Computed values

Within r2SCAN+rVV10, a neutral hydrogen monovacancy in SrHOI (P6$_{3}$mc, #186) (32-atom cell) is found to have a calculated widest gap in the density of states around E$_{F}$ of 3.298 eV and a calculated E$_{LUMO}$ − E$_{HOMO}$ of 0.699 eV.
Neutral antisite cesium on the potassium sublattice (site 1 of 2) in CsK$_{2}$YI$_{6}$ (R3, #146) (30-atom cell) was studied in CAM-B3LYP, where its calculated widest gap in the density of states around E$_{F}$ equals 7.460 eV and its calculated E$_{LUMO}$ − E$_{HOMO}$ equals 7.460 eV.
A (11$\bar{2}$0)-oriented slab of CaCu$_{2}$Al (about 10 Å thick) was studied in PBEsol, where its DOS within ~0.2 eV of E$_{F}$ equals 0.567 states/eV per atom.
PdPtNi2Si4 (Pm) was studied in LDA, where its V/N equals 13 Å³ per atom.
NiAuSn$_{2}$ (010) (Pmmn, #59) (9.0 Å film) was studied in r2SCAN+rVV10, where its surface energy γ equals 1.0 J/m^2.
Within r2SCAN, a (100)-oriented slab of Fe$_{2}$Co$_{3}$Ni$_{2}$ (about 8 Å thick (on the ordered crystal's own axes), with Ru for the outermost Fe) is found to have a magnetic moment of 1.8 Bohr magnetons per atom.
NaPdTl$_{2}$F$_{6}$ (100) (I4/mmm, #139) (8.9 Å film) was studied in r2SCAN+SOC, where its calculated E$_{gap}$ equals 0.0 eV.
Within SevenNet-0 (machine-learned potential), Mo3As (Pm-3n) is found to have a G$_{VRH}$ of 56.81 GPa, an isotropic Young's modulus in the Voigt–Reuss–Hill (VRH) scheme of 157.1 GPa, an elastic constant C$_{11}$ of 357.0 GPa, an elastic constant C$_{12}$ of 155.5 GPa, an elastic constant C$_{44}$ of 37.94 GPa and a VRH Poisson's ratio of 0.382.
Neutral antisite copper on the tantalum sublattice in SrCuTaS$_{4}$ (P2$_{1}$/m, #11) (28-atom cell) was studied in MS0, where its calculated widest gap in the density of states around E$_{F}$ equals 1.979 eV and its calculated E$_{LUMO}$ − E$_{HOMO}$ equals 0.188 eV.
LaNi2Al5 (Immm) was studied in r2SCAN, where its ΔH$_{f}$ equals -0.6 eV/atom.
Within mBEEF, the (100) surface of NaBaAgSnSe4 (I-4) (14.8 Å film) is found to have a CBM depth below vacuum of 4.2 eV.
The (100) surface of Sc2AgGa2 (P4/mbm) (13.4 Å film) was studied in vdW-DF3-opt2 (remark: doubtful: it includes the strain energy of another functional's geometry), where its surface energy γ equals 1.7 J/m^2.
Sc$_{4}$RhAu$_{2}$Ag (11$\bar{2}$0) (R$\bar{3}$m, #166) (7.1 Å film) was studied in r2SCAN, where its average nearest-neighbor distance equals 2.745 Å, its vertical distance between the film's topmost and bottommost nuclei equals 4.861 Å and its separation of the closest pair of atoms equals 2.626 Å.
Within optB88-vdW, the (100) surface of Sr2Pd2Al (Fdd2) (7.7 Å film) is found to have a work function of 3.0 eV.
Within HSEsol, a bismuth-on-silicon substitution (next to 1 Co, 7 Sc and 1 Si) in Sc$_{2}$CoSi$_{2}$ (C2/m, #12) (12.5% Bi) is found to have a DOS within ~0.4 eV of E$_{F}$ of 0.427 states/eV per atom.
Within HISS, the (100) surface of TaFePt2 (I4/mmm) (3.8 Å film) (remark: doubtful: it includes the strain energy of another functional's geometry) is found to have a surface energy γ of 2.7 J/m^2.
ZrNi$_{2}$Sn (10$\bar{1}$0) (P6$_{3}$/mmc, #194) (7.3 Å film) was studied in r2SCAN+rVV10 (remark: doubtful: it includes the strain energy of another functional's geometry), where its surface energy γ equals 2.5 J/m^2.
RhPtNi$_{2}$ (P4mm, #99) was studied in PBEsol (remark: without LO-TO splitting), where its highest optical phonon frequency at Γ equals 263 cm-1.
Within r2SCAN, the (100) surface of β-TaNO (P21/c) (4.9 Å film) is found to have a surface energy γ of 1.3 J/m^2.
Within r2SCAN, a magnesium-on-molybdenum substitution in molybdenum monophosphide (P3m1, #156) (1 in 18) is found to have a DOS within ~0.4 eV of E$_{F}$ of 0.377 states/eV per atom.
HfCoAl$_{5}$ (P4/mmm, #123) was studied in WC, where its DOS within ~0.4 eV of E$_{F}$ equals 0.350 states/eV per atom.
The (111) surface of UIr3 (Pm-3m) (9.2 Å film) was studied in PBEsol, where its work function equals 4.3 eV.
Within PBEsol, Ba$_{3}$SiGe$_{2}$O$_{9}$ (R$\bar{3}$m, #166) is found to have a bulk modulus of 130 GPa.
A copper-on-tellurium substitution (6-fold site) in Te$_{4}$O$_{9}$ (R$\bar{3}$, #148) (1 in 8) was studied in MS2 (remark: doubtful: the moment doesn't fit the electron count, so bands are partly filled on this k-mesh), where its total spin moment per cell equals 0.555 μB and its maximum local spin moment equals 0.076 μB.